Calculations on SrPd$_2$SiP [I4mm] with SevenNet-0 (machine-learned potential) yield a volume of 18 Å3/atom.